Calculated properties

a-SiO2 (4.1 OH/nm²), surface O atom (bonded to Si, and to C of the adsorbate; accepting an H bond from O; 0.9 Å below the adsorbate-free surface's top heavy atom) beside reacted HCHO (inserted into a surface Si-O bond), surface coverage 0.69 nm⁻²
functional: r2SCAN on r2SCAN+rVV10 geometries
remark: one small patch, and a learned potential made the glass; the surface is metastable, as it has a lower form; other products may be lower
O Bader charge (ground state): -1.39 e
final-state Bader charge of O, including the core-hole charge: -0.79 e

hydroxyl-covered (0001) face of alpha-Al2O3 bearing 15.3 bridged OH groups per square nanometre, surface O atom (bonded to H and 2 Al, and to Ti of the adsorbate; donating 2 H bonds to O; level with the adsorbate-free surface's top heavy atom; O-Al 1.86 to 2.02 Å, O-adsorbate Ti 2.20 Å) beside the adsorbed product of the step O-H* + TiCl4 → O-TiCl3* + HCl, surface coverage 0.73 nm⁻²
functional: r2SCAN on r2SCAN+rVV10 geometries
remark: the product may have lower forms
O Bader charge (ground state): -1.48 e
final-state Bader charge of O, including the core-hole charge: -0.92 e

clean monoclinic ZrO2(-111) slab, surface O atom (bonded to H and 2 Zr; 0.1 Å above the adsorbate-free surface's top heavy atom) beside reacted acetylacetone (enol) (split into C5H7O2 (on Zr) and H (on O)), surface coverage 0.75 nm⁻²
functional: r2SCAN on r2SCAN+rVV10 geometries
remark: other products may be lower
O Bader charge (ground state): -1.32 e
final-state Bader charge of O, including the core-hole charge: -0.81 e

hydroxylated m-HfO2(-111) with terminal and bridging OH coverages of 2.3 and 2.3 nm⁻², O atom (bonded to H and C, and to Hf of the surface; donating an H bond to O) of intact adsorbed EtOH, surface coverage 0.76 nm⁻²
functional: r2SCAN on r2SCAN+rVV10 geometries
O Bader charge (ground state): -1.26 e
final-state Bader charge of O, including the core-hole charge: -0.79 e
Bader electrons gained by the adsorbate upon core-hole creation (overestimates the charge transfer): 0.18

bare amorphous InGaZnO4, O atom (bonded to C; one of 5 alike) of intact adsorbed dicobalt hexacarbonyl tert-butylacetylene, coverage 0.86 per nm²
functional: r2SCAN on r2SCAN+rVV10 geometries
remark: one small patch, and a learned potential made the glass
O Bader charge (ground state): -1.14 e
spread of the O 1s initial-state shifts across like atoms (highest minus lowest): 0.27 eV

Si0.5Ge0.5(100) with Si–OH and Ge–H on every dimer, alternating sides along the dimer row, O atom (in C2H4O2; bonded to H and C; accepting an H bond from O) of reacted acetic acid (inserted into a surface Ge-Si bond), surface coverage 0.82 nm⁻²
functional: r2SCAN on r2SCAN+rVV10 geometries
remark: one random arrangement of the alloy; other products may be lower
O Bader charge (ground state): -1.21 e
final-state Bader charge of O, including the core-hole charge: -0.73 e
Bader electrons gained by the adsorbate upon core-hole creation (overestimates the charge transfer): 0.29